Computed values

According to r2SCAN+rVV10, Ir5 cluster on freestanding monolayer MoS2 with one in 16 top S atoms missing (most stable of the structures adsorbed flat) has a minimum Ir–Ir distance within the cluster of 2.46 angstrom, a shortest distance to a surface S atom of 2.15 angstrom, a Σq_Bader over the cluster atoms of 0.08 e, a ms of the cluster (Hirshfeld, net) of 0.8 μB and an E_adh, frozen free-cluster reference (positive = bound) of 9.46 eV. According to optB88-vdW on rev-vdW-DF2 geometries, an ordered monolayer of the aminosilane C10H17NSi (O-H* + R-SiMe2(NMe2) → O-SiMe2R* + HNMe2, R = phenyl) on α-SiO2(0001) (quartz) bearing 9.7 geminal Si-OH groups per nm² (remark: this kind of calculation missed its lab check; at one density or more, includes a rearrangement of the surface) has a packing density with the lowest energy per molecule among 1.95, 2.44 and 3.25 of 1.95 molecules/nm².